Computed values

Within ωB97M-V//ωB97X-D3(BJ), the gas-phase dissociation GeEtCl2⁻ → GeEtCl + Cl⁻ (remark: not checked against measurements) is found to have a dissociation energy at 0 K of 1.94 eV.

Within ωB97M-V//ωB97X-D3(BJ), the PF3⁻ + Mo(CO)5 fragmentation channel of gas-phase Mo(CO)5(PF3)⁻ (remark: not checked against measurements) is found to have a dissociation energy at 0 K of 2.45 eV.

anion dissociation (SiF3(O2CH)⁻ → SiF2(O2CH) + F⁻, gas phase) was studied in ωB97M-V//ωB97X-D3(BJ) (remark: not checked against measurements), where its dissociation energy at 0 K equals 3.91 eV.

Within ωB97M-V//ωB97X-D3(BJ), anion dissociation (PHF2⁻ → PF2 + H⁻, gas phase) (remark: not checked against measurements; the ion is at best metastable) is found to have a dissociation energy at 0 K of 2.38 eV.

Within ωB97M-V//ωB97X-D3(BJ), FeI(CO)3⁻(g) → Fe(CO)3⁻(g) + I(g) (remark: not checked against measurements; a ground state's spin is unsure) is found to have a dissociation energy at 0 K of 3.73 eV.

the gas-phase dissociation ZnCl(NMe2)⁺ → Zn(NMe2)⁺ + Cl was studied in ωB97M-V//ωB97X-D3(BJ) (remark: not checked against measurements), where its dissociation energy at 0 K equals 3.99 eV.

Within ωB97M-V//ωB97X-D3(BJ), the SiH3⁻ + SiCl3 fragmentation channel of gas-phase Si(SiH3)Cl3⁻ (remark: not checked against measurements) is found to have a dissociation energy at 0 K of 2.48 eV.

Within ωB97M-V//ωB97X-D3(BJ), the gas-phase dissociation Zr(SMe)4⁻ → Zr(SMe)3⁻ + SMe (remark: not checked against measurements) is found to have a dissociation energy at 0 K of 4.00 eV.

Within ωB97M-V//ωB97X-D3(BJ), the gas-phase dissociation SiEt(NMe2)2⁻ → SiEt(NMe2) + NMe2⁻ (remark: not checked against measurements) is found to have a dissociation energy at 0 K of 2.73 eV.

CoHF⁻(g) → CoF⁻(g) + H(g) was studied in ωB97M-V//ωB97X-D3(BJ) (remark: not checked against measurements), where its dissociation energy at 0 K equals 3.11 eV.

Within ωB97M-V//ωB97X-D3(BJ), the gas-phase dissociation CoMe(CO)3⁻ → CoMe(CO)2⁻ + CO (remark: not checked against measurements; the double hybrid and the other functionals disagree; spin-contaminated) is found to have a dissociation energy at 0 K of 1.16 eV.

Within ωB97M-V//ωB97X-D3(BJ), SbF4⁻(g) → SbF3⁻(g) + F(g) (remark: not checked against measurements) is found to have a dissociation energy at 0 K of 5.29 eV.